{"compound": "reaction Rh(C2H4)2(Cp)* → Rh(cyclo[CCHCHCHCH])(C2H4)2* + H* on Rh(100)", "method": "harmonic transition-state theory on optB88-vdW//rev-vdW-DF2", "remark": "the same calculation in rev-vdW-DF2 missed its lab check on barriers; the barrier may be far too high, as the path may not begin at the reactant's lowest pose", "log10 of the reactive uptake coefficient per gas-surface collision at T = 300 °C": 0.0}
{"compound": "the reaction CH3CH2OH* → CH2CH2OH* + H* on Ru(0001) precovered with 9.8 CO per nm²", "system": "1.02 nm² cell", "method": "harmonic transition-state theory on optB88-vdW//rev-vdW-DF2", "remark": "the same calculation in rev-vdW-DF2 missed its lab check on clean surfaces' barriers; any barrier to entering the layer is left out", "log10 of the reactive sticking coefficient at 300 °C, neglecting site blocking by the layer": -5.2}
{"compound": "reaction IrCp(CO)2* → IrCp(CO)* + CO* on Ir(111) precovered with 5.0 O per nm²", "system": "1.61 nm² cell", "method": "harmonic transition-state theory on RPBE//rev-vdW-DF2", "remark": "may be too fast, as any rise to the separated fragments isn't counted", "log10 of the reactive sticking coefficient at 300 °C, neglecting site blocking by the layer": -7.2}
{"compound": "Mo((CH3)3CN)2Cl2(ads) → Mo(CH3C(CH2)(CH3)N)((CH3)3CN)Cl2(ads) + H(ads) on the Mo(110) surface precovered with 14.3 Al atoms per nm²", "system": "1.75 nm² cell", "method": "harmonic transition-state theory on RPBE//rev-vdW-DF2", "remark": "may be too fast, as any rise to the separated fragments isn't counted", "log10 of the reactive uptake coefficient per gas-surface collision at T = 300 °C": -15.5}
{"compound": "reaction Ti(CH3)Cl3* → TiCl3* + CH3* on Al-terminated γ-TiAl(110) precovered with 8.8 Cl per nm²", "system": "1.37 nm² cell", "method": "harmonic transition-state theory on rev-vdW-DF2", "remark": "this method missed its lab check on clean surfaces' barriers; the layer has a lower arrangement that the search missed; the surface itself rearranges; counts from the reactant's rearranged layer; the top may be too high, as its layer is in a higher form than the reactant's; the search may have missed a lower arrangement of the layer; may include a further rebuilding of the surface; the layer is metastable; no saddle, and the path may rise further; may be too fast, as any rise to the separated fragments isn't counted", "log10 of the reactive sticking coefficient at 300 °C, neglecting site blocking by the layer": -19.1}
{"compound": "surface reaction SiH3N(CH3)2* → SiH2N(CH3)2* + H* on silicon-terminated CoSi2(111) precovered with 3.6 CO/nm²", "system": "1.12 nm² cell", "method": "harmonic transition-state theory on r2SCAN+rVV10//rev-vdW-DF2", "remark": "the same calculation in rev-vdW-DF2 missed its lab check on clean surfaces' barriers; any barrier to entering the layer is left out; may be too fast, as any rise to the separated fragments isn't counted", "log10 of the reactive sticking coefficient at 300 °C, neglecting site blocking by the layer": -1.7}